Computed values

At the HSE06 level, missing O atom with 2 F atoms added, near the boundary of amorphous HfO₂ on amorphous Al₂O₃ (0.1 Å from interface 1 on the amorphous Al₂O₃ side) (remark: one site in one model; a nearby site is lower; a lower state of another sort isn't counted; includes a wider rearrangement of the stack; its depth differs with its charge; not checked against measurements) shows a passivation energy gain relative to 2 free F atoms (positive = bound), for charge +1 both with and without the added atoms of 10.20 eV. According to r²SCAN ΔSCF, Al on Si's site next to P on Si's site in 4H-SiC (P63mc) (4H polytype, charge 0, on the Si site with 4 C at 1.88 to 1.89 Å, atom: Al with 4 C at 1.96 to 2.01 Å, part of the defect) (remark: such values missed their lab check, which had only other elements) has an Al 2p core-level shift with respect to Al_Si in the -1 charge state of 0.51 eV, an initial-state term of ΔE_B(Al 2p) (reference: Al on the Si site, defect charge -1) of 0.52 eV and a final-state contribution to the Al 2p core-level shift relative to Al on the Si site in charge state -1 of -0.01 eV. At the PBEsol ΔSCF on r²SCAN+rVV10 geometries level, a C atom (in a molecule with no bond to the surface; bonded to 3 H and Al; one of 2 alike) of intact adsorbed AlMe2(OiPr) on Ru(0001) with 1 ML of H in fcc sites (surface coverage 0.99 nm⁻²) (remark: not checked against measurements; at best metastable, as a reacted form is lower) shows a C 1s core-level shift vs. C bonded to 3 H and Al in gaseous AlMe2(OiPr) (adsorbate-free surface work function added) of -1.64 eV. At the PBEsol (partly with r²SCAN force constants) + T-matrix and Boltzmann transport level, interstitial boron in germanium (q = -1, defect density 1×10²⁰ cm⁻³, without phonon-carrier scattering) (remark: the same calculation in r2SCAN missed its lab check on dopants that give free carriers; rough, as its electronic state depends on the k-points; the host's gap nearly or wholly closes in this functional; sensitive to a small gap between the defect's levels) shows a mean phonon-defect scattering rate τ⁻¹ at 0.5 THz from the force-constant perturbation V_K alone of 0.17 ns⁻¹, a mean phonon-defect scattering rate τ⁻¹ at 1 THz from the force-constant perturbation V_K alone of 4.8 ns⁻¹, a mean phonon-defect scattering rate τ⁻¹ at 1.5 THz from the force-constant perturbation V_K alone of 120 ns⁻¹, a mean phonon-defect scattering rate τ⁻¹ at 2 THz from the force-constant perturbation V_K alone of 88 ns⁻¹, a mean phonon-defect scattering rate τ⁻¹ at 3 THz from the force-constant perturbation V_K alone of 84 ns⁻¹ and a mean phonon-defect scattering rate τ⁻¹ at 4 THz from the force-constant perturbation V_K alone of 67 ns⁻¹. According to DD-PBE0 on HSE06 geometries, a hafnium atom occupying a silicon lattice site adjacent to a phosphorus atom occupying a silicon lattice site in alpha-quartz silica (P3₂21, No. 154) (charge 0, spin 1/2, about C1 symmetry, nucleus: O with 1 Si at 1.62 Å and 1 P at 1.65 Å, 1.65 Å from the atom with the most spin) (remark: this charge is never the stable one) has a ¹⁷O A_iso of -182 MHz, a ¹⁷O dipolar hyperfine coupling T (A∥ = a_iso + 2T) of -21.9 MHz, an e²qQ/h for ¹⁷O of -6.59 MHz and a Voronoi spin population of the atom of 0.141 electrons. According to PBEsol on r²SCAN geometries, tungsten diffusing by the vacancy mechanism in hafnium diboride (P6/mmm, No. 191) (substituting for Hf, as a complex with a vacant Hf site) (remark: the same calculation in r2SCAN missed its lab check; may not be converged with the cell's size; a lower path may be missing) has an extrinsic diffusion activation energy (fixed vacancy concentration) of 6.65 eV. At the HSE06 level, a calcium atom occupying a gallium lattice site adjacent to a titanium atom occupying a gallium lattice site in beta-gallium oxide (charge +1, spin 1/2, on the Ga site with 6 O at a mean 2.00 Å and the Ga site with 6 O at a mean 2.00 Å, about C1 symmetry, nucleus: Ga with 4 O at 1.80 to 1.91 Å, 1.91 Å from the atom with the most spin) (remark: the isotropic part lacks core polarization) shows a Fermi contact term for ⁶⁹Ga of -73.3 MHz and a b(⁶⁹Ga) (axial hf term, A∥ = a + 2b) of 1.93 MHz. According to ωB97M-V/SMD//B3LYP-D4, the breaking of the Si-O bond in a cluster model of SiO₂, SiF₃-OSiH₃, by aqueous H₂O₂ along a pathway that preserves the latter's O-O bond (microsolvated by 3 extra waters, 1 mol/L etchant, associative route) (remark: this method missed its lab check) has an electronic energy ΔE of the prereaction complex referenced to the free reactants of -24.3 kJ/mol, an electronic energy change from the separated reactants to the first transition state (forming the Si-O bond) of -21.1 kJ/mol, an electronic energy ΔE of the first intermediate (an adduct) with the separated reactants as zero of -39.8 kJ/mol, an electronic energy of the second transition state (hydrogen transfer) with respect to the isolated reactants of -23.6 kJ/mol, a relative electronic energy of the second intermediate (adduct, separated reactants set to zero) of -42.9 kJ/mol and a ΔE_el of TS3 relative to the separated reactants, Si-O formation and a single H transfer of -3.0 kJ/mol. At the PBEsol level, Ti substituting for Mo at the coincidence interface of tetragonal MoSi2(110) with Ti-terminated TiN(111) (one solute per 0.71 nm² of interface, lattice-matched at 4:9 surface cells with a 0.1° twist, mismatch strain of 0.9% and 0.6% taken up by TiN) (remark: the same calculation in r2SCAN missed its lab check; an idealized interface, with no sites tried inside the TiN; the conductor would break within itself first) shows a Rice-Wang strengthening energy per solute atom (positive = strengthening, negative = embrittling), solute remaining on the TiN surface of 2.40 eV. At the PBEsol level, interstitial ruthenium diffusion in zircon (ZrSiO₄) (path: the lowest for long-range travel, charge +1) (remark: a change of spin could lower the barrier; a rival form or path lies close; not checked against measurements) shows a migration volume (positive if pressure raises the barrier) of 1.4 Å3. At the RPBE//r²SCAN+rVV10 level, the clean Rh(111) surface after uptake of 5.4 S atoms/nm² (periodic surface cell, 0.75 nm² in area) (remark: r2SCAN+rVV10 missed its lab check on level shifts; r2SCAN+rVV10's magnetism here may be an artefact) shows an electronic work function of 5.05 eV and a work-function difference, modified minus unmodified surface of 0.06 eV. At the r2SCAN level, GaSb (F-43m) with Si on 6.25% of the Ga sites (1.1×10²¹ cm⁻³) (periodic array of neutral dopants, at the undoped r2SCAN+rVV10 lattice, no spin-orbit coupling) (remark: the same calculation in HSE06 missed its lab check; the sampled k-points may miss some valleys) shows an E_F − E_VBM of 1.101 eV, an upward shift of the absorption onset energy of 0.649 eV, a m*_e,opt of 0.206 m0 and an ω_p (unscreened) of 2.71 eV. At the HSE06 level, a lanthanum atom occupying an aluminum lattice site adjacent to an oxygen vacancy defect in alpha-alumina (q = -1, S = 1/2, approximately C1 symmetry) shows an integrated spin density summed over all Al sites of 0.41 electrons, an integrated spin density summed over all La sites of 0.34 electrons and an integrated spin density summed over all O sites of 0.25 electrons. According to HSE06, a sulfur atom occupying a phosphorus lattice site adjacent to a phosphorus vacancy defect in indium phosphide (charge +1, spin 1/2, about C1 symmetry, nucleus: P with 4 In at 2.54 to 2.58 Å, 6.43 Å from the atom with the most spin) (remark: this charge is never the stable one; the isotropic part lacks core polarization) has a smallest-magnitude principal value of the ³¹P hyperfine tensor of 112 MHz, a ³¹P principal hyperfine coupling constant (intermediate in magnitude) of 114 MHz and a strongest principal phosphorus-31 hyperfine coupling of 161 MHz. According to ωB97X-D3(BJ), gaseous CrCpF⁻ (sextet, anion of: (cyclopentadienyl)fluorochromium) has a Cr partial atomic charge (Hirshfeld) of 0.11 e, a Cp ligand charge (Hirshfeld) of -0.62 e, a F partial atomic charge (Hirshfeld) of -0.49 e, a Hirshfeld spin population on the Cr atom of 4.63, a Hirshfeld α − β electron population of the cyclopentadienyl ligand of 0.29 and a Hirshfeld spin population on the F atom of 0.08. According to optB86b-vdW on r²SCAN geometries, interstitial platinum diffusion in trinickel silicide (Pm3̄m, No. 221) (remark: not checked against measurements) has a barrier to long-range 3D migration of 1.37 eV and a formation energy of the highest transition state for Pt migration, referenced to bulk Pt of 4.68 eV. At the r²SCAN with a full core hole level, an O atom (neighbours In at 2.06 Å (which has 5 O), In at 2.08 Å (5 O), In at 2.36 Å (6 O), In at 2.51 Å (6 O)) in indium zinc oxide (amorphous, 1 In per 1 Zn) (quenched sample no. 5, free of defects, convolved with a 1 eV broadening function, energies calibrated on the observed peak of ZnO) (remark: such values missed their lab check; a learned potential made the glass) shows an oxygen K-edge XAS onset (0.25 Mb cross-section threshold) of 531.33 eV, a centroid energy of the O K-edge absorption spectrum between 528 and 548 eV of 538.08 eV, an oxygen K-edge absorption peak energy (1st of 3 peaks) of 533.1 eV, an O K-edge XAS peak position (peak 2 of 3) of 536.8 eV and an E_peak (O K-edge absorption, peak 3 of 3) of 540.0 eV. At the LAK on r²SCAN geometries level, an O atom (bonded to 4 Zn; 4.00 Å from the defect) at two interstitial H from a split H2 (charge 0; as one H on metal and a hydroxyl; the metals nearest to either H are Zn at 1.6 Å, Zn at 2.3 Å, Zn at 2.4 Å, Zn at 2.4 Å and Zn at 2.6 Å) in amorphous In-Zn oxide (In:Zn = 1:3) (remark: such values missed their lab check; a learned potential made the glass) shows a ¹⁷O quadrupole coupling constant (C_Q) of -1.68 MHz. At the r2SCAN level, interstitial nitrogen in molybdenum phosphide (P6̄m2, No. 187) (lowest-energy site, N coordinated by 1 P and 3 Mo, host P pushed off lattice sites) shows a q_Bader(N) of -1.68 e and a nitrogen atomic volume V from Bader partitioning of 9.7 Å3. At the PBE0-D3(BJ)/SMD//B3LYP-D4 with no outer waters and a literature proton hydration energy level, the aqueous half-reaction [NiCl(H₂O)₅]²⁺ + e⁻ ⇌ [NiCl(H₂O)₅]⁺ (remark: the same calculation in ωB97M-V/SMD missed its lab check; the method's mean absolute error on like measurements is 0.38 V; spin-contaminated) shows a standard electrode potential vs SHE of 3.05 V. According to rev-vdW-DF2, Pd_Si in PtSi(011) (Si termination, depth 1.9 Å) (b < a < c setting) (remark: this method missed its lab check on pure metals) has a Pd_Si defect formation energy with chemical potentials from solid Pd and solid Si of 1.15 eV and an energy of the impurity at this site relative to the same kind of site 5.1 Å deep (negative means more stable here) of 0.21 eV. According to rev-vdW-DF2, AlH3(N(CH3)3) adsorbed on Al/Sc-terminated Al3Sc(111) precovered with 5.2 I per nm² (slab area 1.16 × 10⁻¹⁴ cm² per cell) (remark: this method missed its lab check on clean surfaces; the layer rearranges into a higher form than its reference, and a lower one may exist) has an energy of adsorption (negative = exothermic) of -1.18 eV. According to ωB97X-D3(BJ), the gas-phase ligand exchange Sc(Me-amd)Cp2 + AlH3 → ScHCp2 + AlH2(Me-amd) (Me-amd: N,N'-dimethylacetamidinate) has a Δ_rS(298 K, 1 bar) of 20.3 J/(mol K) and a ΔZPVE from reactants to products of 4.5 kJ/mol. According to r2SCAN, polar orthorhombic Hf₀.₅Zr₀.₅O₂ (space group 29) with cation-site Mg at 6.25% and compensating O vacancies on 3.12% of the O sublattice ((111) thin film, in-plane biaxial strain +2%, one Hf₁₅Zr₁₅Mg₂O₆₂ quasirandom supercell, homogeneous ferroelectric switching along the polar/spacer layer-exchange path) (remark: the same calculation in r2SCAN+rVV10 missed its lab check; real films switch at far lower fields) has a homogeneous-switching coercive field from the path's steepest slope, forward of 12.2 MV/cm and an E_c (intrinsic, max. path slope, backward) of 6.2 MV/cm. At the r2SCAN level, an Al vacancy near the interface of pseudomorphic Al₀.₂₅Ga₀.₇₅N on GaN(0001) (GaN (0001̄) N-face against Al₀.₂₅Ga₀.₇₅N, interface 2, 6.1 Å into Al₀.₂₅Ga₀.₇₅N, site bonded to 4 N) (remark: one site in one model; the same calculation in HSE06 missed its lab check) shows a U_eff (q = -1) of 0.40 eV and a U_eff (q = -2) of 0.30 eV. According to r2SCAN, an O vacancy in amorphous In-Ga-Sn-Zn oxide (In:Ga:Sn:Zn = 2:1:1:2) (n = 24 electron-trap sites, E_F = E_CBM) (remark: a learned potential made the glass; not checked against measurements) has a fraction of sites with stable charge state +2 of 92 % and a fraction of sites with stable charge state 0 of 8 %. At the r²SCAN+rVV10 level, V/N co-substituted polar orthorhombic ZrO₂, V at 6.25% of the cation sublattice and N at 3.12% of the anion sublattice (at zero stress, single quasirandom Zr₃₀V₂O₆₂N₂ supercell without domain walls, tensor axes: 1 long axis, 3 along P (P = 0 in fluorite)) (remark: not checked against measurements; functionals disagree widely) shows an e33 of -1.77 C/m2. According to r²SCAN+rVV10, a Si•(Si₂Ge) dangling bond near the HfO₂/SiO₂/Si₀.₇₅Ge₀.₂₅(001) interface with the Si₀.₇₅Ge₀.₂₅ held to the Si in-plane lattice (0.4 Å into the Si0.75Ge0.25 from interface 1, the upper (001) face of Si0.75Ge0.25 against SiO2, total charge 0, reaction: Si• + HCl → Si-Cl + H) (remark: one path at one site in one model; the released atom ends up bonded, not free; an end point may not be fully relaxed; not checked against measurements) has an energy of the initial state with respect to the neutral dangling bond plus free HCl of -0.90 eV and a relative energy of the transition state (zero: separated neutral dangling bond and HCl gas molecule) of 0.35 eV. According to PBEsol ΔSCF on r²SCAN+rVV10 geometries, a surface O atom (bonded to 3 Hf, and to Ga of the adsorbate; 3.2 Å below the adsorbate-free surface's top heavy atom) beside intact adsorbed GaMe3 on amorphous HfO2 with 6.7 F per nm² (coverage 0.84 per nm²) (remark: its lab check passed, but had no case like this; one small patch, and a learned potential made the glass; the surface is metastable, as it has a lower form) has an O 1s binding energy (referenced to the vacuum level of the adsorbate-free surface, calibrated to one measured line) of 536.38 eV and an oxygen 1s core-electron binding energy shift (ΔCEBE) from the same level in the substrate of 0.60 eV. At the r2SCAN level, a solute W atom at the [11̄0] symmetric tilt CSL boundary Σ27(115) in fcc Cu (segregation site: most compressed Cu, boundary area per solute atom = 1.00 nm²) (remark: this method missed its lab check) shows a ΔE_seg (bulk Cu substitutional reference, negative = exothermic segregation) of 0.25 eV. According to r2SCAN, substitutional Cl on Cu sites at the (112)[11̄0] symmetric tilt grain boundary of θ-phase CuAl₂ (0.83 nm² per solute atom) (remark: not checked against measurements; the solute relaxes over 1 Å off that site) has a segregation energy from its most stable form, off the lattice sites beside an empty Cu site, in bulk CuAl2 (negative if bound) (most stable site) of -1.48 eV. At the r²SCAN on r²SCAN+rVV10 geometries level, a vacuum-separated ZrO₂ (001) slab containing 6 cation planes and constructed from the tetragonal structure (space group P42/nmc) (indices based on a 3.6 × 3.6 × 5.2 Å unit cell, Cl substituted for 1 O per 26 Å² on each face, 2 Cl per O removed) (remark: not checked against measurements; the bare film is only metastable; it may have no barrier to the lower form; only metastable) shows a substitution energy per O replaced with 2 Cl, relative to the clean slab, with HCl as reactant and H₂O as by-product (negative if exothermic) of -0.210 eV.